At the DFT-PBEsol level, Ag2FeSnSe2S2 [Pc] (remark: not the ground state) shows a heat of formation of -0.20 eV atom⁻¹.

At the WC level, CuPt-ordered In2PAs [R3m] (remark: doubtful: it includes the strain energy of another functional's geometry) shows a heat of formation of -0.20 eV atom⁻¹.

According to DFT-PBEsol, Cl_F in CrAgTeF2 [P2/m] (1/12 substitution) has a DOS within ~0.4 eV of EF of 0.264 states/eV per atom, a spin polarization near EF of 56.96 %, a total spin magnetic moment of the cell of 20.31 Bohr magnetons and a maximum site-projected spin moment of 2.844 Bohr magnetons.

At the DFT-HSE06 level, AuPt2Hf (110) [P4/mmm] (d_slab = 7.3 Å) shows a theoretical band gap Eg of 0.00 eV.

At the DFT-PBEsol level, a neutral Cu interstitial in CdZn2STe2 [C222] (24-atom cell) shows a DOS within ~0.4 eV of EF of 0.174 states/eV per atom.

At the MS0 level, Va_In⁰ in a sheet of InSb2Te4 (28-atom simulation cell) shows an E_vac − EF of 4.54 eV.

According to DFT-r2SCAN, Al5In2GeSb6 [P1] (near configuration) has a unit-cell parameter a of 7.617 Å, a b lattice parameter of 7.612 Å, a unit-cell edge length c of 15.83 Å and a minimum Ge–Ge separation of 4.192 Å.

According to DFT-PBEsol, La4AsPSe2 [C2] has a V/N of 27.5 Å³/atom.